DFT results

crystal	space group	theory	result
Mg4Pt2GaGe	P-4m2	DFT-r2SCAN	density 8.00 g/cm³; energy above competing phases 178 meV/atom; cohesive energy 3.61 eV/atom; states at Fermi level 0.18 per eV per atom
MgIn10O16	R3m	DFT-r2SCAN	density 6.44 g/cm³; energy above competing phases 102 meV/atom; cohesive energy 4.47 eV/atom
V6SiAs	#200	DFT-r2SCAN	density 6.56 g/cm³; energy above competing phases -6 meV/atom; cohesive energy 4.97 eV/atom; states at Fermi level 1.11 per eV per atom
SrAg2In3	#12	DFT-r2SCAN	density 7.14 g/cm³; energy above competing phases 29 meV/atom; cohesive energy 2.77 eV/atom; states at Fermi level 0.33 per eV per atom
Sr4MgIn3	#166	DFT-r2SCAN	density 4.39 g/cm³; energy above competing phases 29 meV/atom; cohesive energy 2.44 eV/atom; states at Fermi level 0.49 per eV per atom
K2Pb2Ge2O7	#147	r²SCAN+rVV10	density 5.56 g/cm³; energy above competing phases -33 meV/atom; cohesive energy 4.58 eV/atom
DyHfB4	#191	DFT-r2SCAN	density 9.77 g/cm³; energy above competing phases -18 meV/atom; states at Fermi level 0.20 per eV per atom
Na2UTeO7	#74	DFT-r2SCAN	density 5.68 g/cm³; energy above competing phases 24 meV/atom; cohesive energy 4.93 eV/atom